| Compound | Symmetry | Method | Magnetization M [μ_B/atom] |
|---|---|---|---|
| Cr2WO6 | P-31c | PBE | 0.00 |